| compound | system | method | remark | d(N_ads–Mo_surf), shortest [Å] | length of the N–H bond in the adsorbed state [Å] | r(N–N) within the adsorbate [Å] |
|---|---|---|---|---|---|---|
| NH2NH adsorbed on Mo(321) precovered with 9.0 CO per nm² | 1.11 nm² cell | rev-vdW-DF2 | the layer rearranges into a higher form than its reference, and a lower one may exist; the layer has a lower arrangement that the search missed; the search may have missed a lower arrangement of the layer | 2.12 | 1.03 | 1.44 |